Simulation summary

## CuNi3O4 [Fmmm]
rev-vdW-DF2 results
remark: doubtful: it includes the strain energy of another functional's geometry
energy of mixing from CuO and NiO in the P42/mmc structure: 0.229 meV/atom